Computed values

DFT-HSE06 run on Nb₆Sc₅MgO₂₄ (space group No. 2) finished: calculated Eg = 2.08 eV